Calculated properties

Within r2SCAN meta-GGA, O_i in a-In-Ga-Zn-O (In:Ga:Zn = 3:1:2) (site of a peroxide dumbbell at defect charge 0, one O lying 1.86 Å from Ga and 2.27 Å from In, its partner 2.02 Å from Zn and 2.32 Å from In) (remark: a learned potential made the glass; not checked against measurements, and a related check on crystals missed; a single hole may be bound too weakly; one site in one model) is found to have an effective electron–electron correlation energy U of -0.51 eV.

The reaction O-SiH3* + H2O2 → O-SiH2(OOH)* + H2 (co-reactant's ligand exchange; following O-H* + SiH3(NiPr2) → O-SiH3* + HNiPr2; the grafted Si is bonded to one O of the surface) on α-cristobalite SiO2(101) with 4.9 single Si-OH groups per nm² (1.63 nm² slab cell) was studied in r2SCAN+rVV10, where its ΔZPE‡ (transition state minus adsorbed state) equals -0.11 eV, its zero-point energy correction to the transition-state energy relative to the separated reactants equals -0.03 eV, its ZPE correction to the adsorption energy of the unreacted adsorbed state equals 0.08 eV and its zero-point energy correction to the reaction energy from the separated reactants to the separated products equals -0.15 eV.

Within ωB97M-V//r2SCAN+rVV10, MgCp2 adsorbed on hydroxylated monoclinic HfO2(-111), with 2.3 terminal OH, 2.3 bridging OH and 2.3 H2O per nm² (coverage 0.76 per nm², intact) (remark: not checked against measurements; partly dissociated, with a bond stretched by over 18%; a bond of the surface opens) is found to have an energy of adsorption, negative when adsorption is favorable of -1.48 eV.

Within r2SCAN meta-GGA, an unsupported (11-20) film with a thickness of 0.49 nm, made of MoP (space group P-6m2, No. 187) (3 atomic layers thick, [0001] transport direction, T = 300 K) (remark: not checked against measurements) is found to have a ballistic-limit G/W of 1.86 G₀/nm, a Sharvin conductance per unit area of 0.297 ×10¹⁵ S/m², a per-area ballistic conductance ratio (G/A)/(G/A)_bulk of 0.404 and a σ/σ_bulk in the constant relaxation time approximation with τ = τ_bulk of 0.284.

Within r2SCAN meta-GGA, an O atom (bonded to 2 In, 1 Ga and 1 Zn; 3.19 Å from the defect) at an O vacancy (charge 0; the missing O was bonded to 2 In, 1 Ga and 1 Zn; nearest metals In at 1.7 Å, Zn at 1.9 Å, In at 2.5 Å, Ga at 2.6 Å and Zn at 3.5 Å) in amorphous In-Ga-Zn oxide (In:Ga:Zn = 4:2:3) (remark: such values missed their lab check; a learned potential made the glass; it may ionize in a larger cell; the sign means little, as η is near 1) is found to have an oxygen-17 quadrupolar coupling C_Q of -1.87 MHz and an asymmetry η_Q of the quadrupole coupling tensor of 0.90.

H interstitial in amorphous Ga-Zn-O (Ga:Zn = 5:1) (+1 charge, hydroxyl H on an O linked to Ga at 2.03, 2.09 Å and Zn at 2.09 Å, next O at 2.13 Å from H) was studied in r2SCAN meta-GGA (remark: a learned potential made the glass; this method's wavenumbers just missed their lab check), where its harmonic ν(O-H) equals 3646 cm^-1, its d(O–H) equals 0.970 Å and its Q_B(H) equals 0.59 e.

Within PBE0-D3(BJ)//ωB97X-D3(BJ), the gas-phase EI fragmentation pathway In(SiH3)2 + e⁻ → [In(SiH3)]⁺ + SiH3 + 2e⁻ (remark: not checked against measurements) is found to have a thermochemical reaction threshold ΔE(0 K) of 8.39 eV.

a 6-atom Cu cluster on Si(100)-(2×1), with one NH2 and one H on each dimer, and every NH2 on the same side of the row (lowest form found, unreacted with the surface) was studied in GGA-PBEsol (remark: the same calculation in r2SCAN+rVV10 missed its lab check; an atom lies within the surface; a larger cell may hold a lower, longer shape; rests on an intact structure that is metastable against reacting with the surface), where its E_f/atom, referenced to the bulk metal equals 0.95 eV, its E_bind per atom, free-atom reference (positive = stable) equals 3.13 eV, its energy required to break up into separate 4- and 2-atom clusters on the surface equals 0.83 eV and its energy required to break up into separate 3- and 3-atom clusters on the surface equals 0.38 eV.

Ti(CH3CH(CH2)CH3)F3(ad) → TiF3(ad) + CH3CH(CH2)CH3(ad) on Al3Ti(110) (Al-terminated) was studied in optB88-vdW//rev-vdW-DF2 (remark: the same calculation in rev-vdW-DF2 missed its lab check; the saddle has no imaginary mode on a rigid slab; the program warned about an electronic state), where its forward activation barrier from the adsorbed reactant equals 0.91 eV.

SiCl adsorbed on Si-precovered Mo(110) with 16.9 Si atoms per nm² (simulation cell of 1.12 nm² in the surface plane) was studied in rev-vdW-DF2 (remark: the surface itself rearranges), where its shortest Si-Si bond length at the adsorbate/surface interface equals 2.35 Å and its Si–Cl bond distance in the adsorbate equals 2.09 Å.

Within ωB97M-V//ωB97X-D3(BJ), gaseous Al(O)Me (name: methyloxoaluminium) is found to have an E(cation//cation) − E(cation//neutral) of -0.24 eV and an E(anion, optimized) − E(anion, neutral geometry) of -0.49 eV.

A Si atom (bonded to 3 O at 1.65 to 1.68 Å; 1.6 Å from the defect's centre; 3.3 Å into the amorphous SiO2 from the interface) at an O vacancy (charge -1; spin moment 1 μB; 3.1 Å into the amorphous SiO2 from the interface) in a stack of a-HfO2/a-SiO2 stack was studied in HSE06 hybrid DFT (remark: one small model of the interface), where its ground-state intrinsic atomic orbital (IAO) charge on the silicon atom equals 1.24 e.

Within transition-state theory on ωB97M-V//r2SCAN+rVV10, MoO2Cl2 adsorbed on a full inhibitor layer of chlorotrimethylsilane (bound by SiMe3Cl + H* → SiC3H9* + HCl; 2.7 per nm²), less one molecule per cell, on a-Al2O3 (7.2 OH/nm²) (lateral cell area: 1.11 nm²) (remark: not checked against measurements; one patch of a glass that a learned potential made; the slab has a lower form; with estimated vibrations) is found to have an Arrhenius E_des for intact molecular desorption at 400 °C of 1.16 eV, a log10[k_des,mol (s⁻¹)] at 250 °C of 6.7, a log10[k_des,mol (s⁻¹)] at 400 °C of 9.2 and a log10[k_des,mol (s⁻¹)] at 550 °C of 10.8.

Within RPBE + transition-state theory with a kT/h prefactor, V_O near the a-Al2O3/a-InGaZn4O7 interface (6.7 Å into the amorphous InGaZn4O7 from interface 2, total charge 0, reaction: the O vacancy + H2 → 2 H on its cations) (remark: one path at one site in one model; not checked against measurements) is found to have a decadic logarithm of the forward rate constant in 1/s, corrected for zero-point energy, at 125 °C of 5.1 and a decadic logarithm of the forward rate constant in 1/s, corrected for zero-point energy, at 400 °C of 8.5.

Within PBE0-D3(BJ)//ωB97X-D3(BJ), the gas-phase dissociative electron attachment e⁻ + SeMe(SiH3) → Se(SiH3) + CH3⁻ (remark: not checked against measurements) is found to have a thermochemical reaction threshold ΔE(0 K) of 2.70 eV.

the gas-phase reaction SO2Cl2 → SOCl2 + O was studied in CCSD(T)//PBE0-D3(BJ) (remark: not checked against measurements), where its BDE at 298 K equals 386.0 kJ/mol.

Within transition-state theory on HSE06-D3(BJ)//r2SCAN+rVV10, the reaction NH2* + benzotriazole → C6H4N3* + NH3 on amorphous Si3N4 with 4.3×10¹⁴ cm⁻² NH2 and 4.3×10¹⁴ cm⁻² NH (1.16 nm² periodic slab, gas held at 10 Pa) (remark: r2SCAN+rVV10 missed its lab check on sticking probabilities; its edge-sharing tetrahedra may be unusually reactive; one patch of a glass that a learned potential made; the saddle may be that of another motion; the slab has a lower form) is found to have a base-10 logarithm of the per-site net rate in s⁻¹ at 150 °C, assuming no competing reactions of -2.5, a base-10 logarithm of the per-site net rate in s⁻¹ at 250 °C, assuming no competing reactions of -1.9, a base-10 logarithm of the per-site net rate in s⁻¹ at 350 °C, assuming no competing reactions of -1.6 and a base-10 logarithm of the per-site net rate in s⁻¹ at 450 °C, assuming no competing reactions of -1.4.

Within scalar-relativistic PBE0, an isolated Ca⁰–I⁰ atom pair (head-on impact, CM-frame energies, lowest electronic state obtained) (remark: not checked against measurements) is found to have a turning-point distance for a collision energy of 1000 eV of 0.608 Å and a turning-point distance for a collision energy of 3000 eV of 0.4167 Å.

a lone Pt atom on otherwise adsorbate-free θ-TaN(0001) with Ta as the outermost layer was studied in rev-vdW-DF2, where its shortest distance to an Ta atom at the transition state of the lowest-barrier hop equals 2.51 Å, its h_TS of the easiest hop (zero at the clean surface's outermost atom) equals 1.97 Å, its Bader charge at the saddle point for the most favorable hop equals -0.95 e and its adatom local spin magnetic moment, magnitude, by Hirshfeld analysis at the saddle of the minimum-barrier hop equals 0.00 μ_B.

Within r2SCAN meta-GGA, an O atom (bonded to 1 In, 1 Ga and 2 Zn; to 1 In, 1 Ga and 1 Zn without the defect; 3.62 Å from the defect) at an O vacancy (charge 0; the missing O was bonded to 1 In, 1 Ga and 1 Zn; nearest metals In at 1.8 Å, Zn at 1.9 Å, Ga at 2.3 Å, In at 2.9 Å and In at 3.5 Å) in am-InGaZnO4 (remark: not checked against measurements; a learned potential made the glass; with the core hole its sign may differ) is found to have an initial-state ΔBE(O 1s) vs. the O mean in the defect-free film of 0.35 eV and a ΔE_B(O 1s, initial state) with respect to the same site in the defect-free cell of 0.08 eV.

Within r2SCAN+rVV10, the reaction HF(g) → F(surface) + 1/2 H2(g) on TiN(111), with a full layer of O in the places of the next N, after adsorbing 9.7 F per nm² (lateral cell area of 0.93 nm²) (remark: not checked against measurements; a rebuilt layer, which a real surface needn't reach) is found to have a mean ΔE_rxn from zero up to this coverage of -0.96 eV.

Within rev-vdW-DF2, cyclo[CH(SiI3)CHCHCHCH] adsorbed on Si-terminated TaSi2(10-12) is found to have a ZPE change on adsorption of 0.01 eV, a net charge of the adsorbed species by Bader analysis of -1.34 e, an adsorption-induced work function change at a coverage of one adsorbate per 1.53 nm² of -0.24 eV and a highest harmonic wavenumber of the adsorbate of 3112 cm^-1.

Within r2SCAN+rVV10, (Zn, Zr) co-doped layered hexagonal AlN with 8.33% Zn and 8.33% Zr on the cation sites, layers held flat (σ = 0, single SQS configuration, Al40Zn4Zr4N48) (remark: not checked against measurements) is found to have a ΔE relative to wurtzite of 189.5 meV per formula unit.

Within harmonic transition-state theory on RPBE//rev-vdW-DF2, CoCl2* → CoCl* + Cl* on Al/Co-terminated CoAl(110) (remark: the program warned about an electronic state; it probably has a faster way to split; no saddle was found on the path) is found to have a log₁₀(k_−1/s⁻¹), reverse step, per site with θ = 1 for each reacting adsorbate, T = 300 °C of 5.6.

The reaction [CH3O3S]* + HfCp(NMe2)3 → NMe2* + [CH3O3S]Hf(C5H5)(NMe2)2* (HfCp(NMe2)3 = (cyclopentadienyl)tris(dimethylamido)hafnium) at a full inhibitor layer of methanesulfonic acid (bound by MeSO3H → CH3SO3* + ½ H2; 5.7 per nm²), less one molecule per cell, on bare Ru(0001) (1.57 nm² cell) was studied in rev-vdW-DF2//r2SCAN+rVV10 (remark: not checked against measurements; from a constrained structure, not a true saddle), where its E_TS relative to the separated reactants equals 2.61 eV and its E_a from the adsorbed state equals 3.18 eV.

polar orthorhombic (Pca21) Hf0.5Zr0.5O2 with Ti on 6.25% of the cation sites ((001) film at -3% biaxial strain, one quasi-random Hf15Zr15Ti2O64 cell, uniform polarization reversal with oxygen crossing the cation planes, through Pbcm) was studied in HSE06 on r2SCAN+rVV10 geometries, where its calculated band gap (at the transition state) equals 4.78 eV.

one Zr atom on substrate-free monolayer 1H-WS2 with one vacant W site was studied in r2SCAN+rVV10 (remark: not checked against measurements; the atom falls into the opening, which then holds it; leaving the opening costs more), where its through-plane migration barrier across the sheet from the landing site equals 0.00 eV.

Within ωB97M-V//ωB97X-D3(BJ), the gas-phase dissociation CF3CF2CHF2⁻ (much stretched) → CHF2CFCF3 + F⁻ (parent molecule: 1,1,1,2,2,3,3-heptafluoropropane) (remark: not checked against measurements; the ion is at best metastable) is found to have an energy change on dissociation at 0 K of 1.46 eV.

the product complex of the gas-phase protolysis Rh(cod)Cp + HI → Rh(cod)I + CpH (singlet; cod: 1,5-cyclooctadiene) was studied in PW6B95-D3(BJ)//ωB97X-D3(BJ) (remark: not checked against measurements), where its 298 K enthalpy referenced to the isolated reactants equals -36.4 kJ/mol.

An O atom (bonded to 3 Ga; 2.94 Å from the defect) at an O vacancy (charge 0; the missing O was bonded to 3 Ga; nearest metals Ga at 1.4 Å, Ga at 1.6 Å, Ga at 2.3 Å, Ga at 3.4 Å and Zn at 3.4 Å) in Ga-Zn-O in the amorphous phase (Ga:Zn at. ratio 2:1) was studied in r2SCAN meta-GGA (remark: such values missed their lab check; a learned potential made the glass), where its oxygen-17 quadrupolar coupling C_Q equals 6.31 MHz and its asymmetry η_Q of the quadrupole coupling tensor equals 0.32.

the gas-phase dissociation Rh(EtCp)(C2H4)2 → Rh(EtCp)(C2H4) + C2H4 was studied in PBE0-D3(BJ)//ωB97X-D3(BJ) (remark: not checked against measurements), where its D_0 equals 1.71 eV.

the aqueous conversion of [Ru(HO2)2(H2O)4]²⁺ (octahedral, singlet, ligand bound by 2 O, protonated at O ×2) to [Ru(HO2)2(H2O)4]²⁺ (octahedral, triplet, ligand bound by 2 O, protonated at O ×2) (ligand, in any protonation state: peroxide) was studied in PBE0-D3(BJ)/SMD//B3LYP-D4 with no outer waters (remark: not checked against measurements), where its standard Gibbs energy change at 25 °C equals 13.3 kJ/mol.